{"compound": "Ge(100)-2×1 fully covered by H-Ge-Ge-H dimers", "system": "recoil ejection of H from the surface, outward normal impulse on an outermost hydrogen atom bound to 1 surface germanium atom, 1.28 nm² simulation cell at 0 K", "method": "r²SCAN", "length of its H-Ge bond to the surface (before the kick) [Å]": 1.55, "Bader charge of the kicked H (before the kick) [e]": -0.28}